Crystal & System & Method & Remark & Electric quadrupole coupling constant C_Q of the O-17 nucleus [MHz] \\
\hline
a-InGaZnO$_4$ (cooling rate 270 K/ps) & O atom (bonded to 2 In and 1 Ga; 3.77 Å from the defect) at an O vacancy (charge 0; the missing O was bonded to 1 In and 2 Zn; nearest metals Zn at 1.7 Å, Zn at 1.7 Å, In at 2.5 Å, Ga at 3.6 Å and Zn at 3.6 Å) & HSE06 on r2SCAN geometries & such values missed their lab check; a learned potential made the glass & 4.69 \\